Computed values

Task: estimate the rVV10 result for Ca6 I6 O2 S1 in P$\bar{3}$1m.
Answer: min. optical phonon freq. at Γ (imag. as negative) 31.70 cm-1

Task: estimate the GGA-PBEsol result for N5 Sr2 Zr2 in P4/mmm.
Answer: min. optical phonon freq. at Γ (imag. as negative) 73.91 cm-1

Q: What does PET-OMat-S (machine-learned potential) give for Al1 Fe3 Ta2 in P4/mmm?
A: The min. optical phonon freq. at Γ (imag. as negative) is 80.54 cm-1.

Q: What does GGA-PBEsol give for Ag3 In3 Ni4 in P2/m?
A: The min. optical phonon freq. at Γ (imag. as negative) is 54.39 cm-1.

Q: What does PET-OMat-S (machine-learned potential) give for Al3 La1 Mg4 in P4/mmm?
A: The min. optical phonon freq. at Γ (imag. as negative) is 82.58 cm-1.

Task: estimate the MACE-MPA-0 (machine-learned potential) result for Co2 Sn1 Ti1 in P4/mmm ((001) in-plane biaxial strain of -1%).
Answer: min. optical phonon freq. at Γ (imag. as negative) 126.2 cm-1

Task: estimate the PET-MAD-S 1.6 (machine-learned potential) result for Cu6Hf2TiAs6 in P-31m.
Answer: min. optical phonon freq. at Γ (imag. as negative) 75.87 cm-1

Q: What does MACE-MPA-0 (machine-learned potential) give for Pb2Lu2O5 in P4/mmm?
A: The min. optical phonon freq. at Γ (imag. as negative) is -119.8 cm-1.

Task: estimate the MACE-MPA-0 (machine-learned potential) result for PbH4O2Br2 in C2/m (remark: doubtful: it relaxed to a cell whose proportions differ from the given one's by over 8%).
Answer: min. optical phonon freq. at Γ (imag. as negative) 20.92 cm-1

Q: What does r²SCAN give for N2 Pb1 Si1 V4 in P2/m?
A: The min. optical phonon freq. at Γ (imag. as negative) is 62.36 cm-1.

Task: estimate the GGA-PBEsol result for Ba1 O2 Sr1 in P$\bar{6}$m2 ([11$\bar{2}$0] axis strained uniaxially by -2%).
Answer: min. optical phonon freq. at Γ (imag. as negative) 99.01 cm-1, average high-frequency dielectric constant 4.385 and mean long-wavelength refractive index 2.094

Task: estimate the HSE06 result for Pd2 Ru1 Sc4 Zn1 in R$\bar{3}$m.
Answer: min. optical phonon freq. at Γ (imag. as negative) 91.14 cm-1

Task: estimate the PET-OMat-S (machine-learned potential) result for Sr4Ni3P in Pmm2.
Answer: min. optical phonon freq. at Γ (imag. as negative) 48.68 cm-1

Q: What does rVV10 give for FeRh4ZnSn2 in P4/mmm (remark: not the ground state)?
A: The min. optical phonon freq. at Γ (imag. as negative) is 98.27 cm-1.

Q: What does r2SCAN+D3(BJ) give for C8H18N2O4 in C2/m (at 6 GPa)?
A: The min. optical phonon freq. at Γ (imag. as negative) is -98.50 cm-1.

Q: What does GGA-PBEsol give for Ag2 Au1 In1 Sn4 in P$\bar{3}$m1?
A: The min. optical phonon freq. at Γ (imag. as negative) is 36.68 cm-1.

Q: What does SevenNet-l3i5 (machine-learned potential) give for As3 Cs1 Cu2 Mg2 in Pmmm?
A: The min. optical phonon freq. at Γ (imag. as negative) is 38.12 cm-1.

Task: estimate the rVV10 result for C6H4Br2O2S in Pc.
Answer: min. optical phonon freq. at Γ (imag. as negative) 24.59 cm-1

Task: estimate the SevenNet-0 (machine-learned potential) result for YNiCu in Pmma (remark: doubtful: it relaxed to a cell whose proportions differ from the given one's by over 8%).
Answer: min. optical phonon freq. at Γ (imag. as negative) 55.34 cm-1

Task: estimate the optB88-vdW result for Sn1 Te2 in P$\bar{3}$m1.
Answer: min. optical phonon freq. at Γ (imag. as negative) 88.66 cm-1

Q: What does SevenNet-0 (machine-learned potential) give for Hf1 O6 Si1 Zn2 in R3?
A: The min. optical phonon freq. at Γ (imag. as negative) is 83.43 cm-1.

Q: What does MACE-MPA-0 (machine-learned potential) give for Pb1 Se2 Zn1 in Pmc2$_1$?
A: The min. optical phonon freq. at Γ (imag. as negative) is 22.95 cm-1.

Q: What does PET-OMAD-S (machine-learned potential) give for Cd4 Mg2 Se1 Te5 in Cm?
A: The min. optical phonon freq. at Γ (imag. as negative) is 28.71 cm-1.

Q: What does GGA-PBEsol give for La1 O1 S1 in Cmce ([100], [001] shear strain component = +1.2%)?
A: The min. optical phonon freq. at Γ (imag. as negative) is 66.86 cm-1, the average high-frequency dielectric constant is 6.072 and the mean long-wavelength refractive index is 2.464.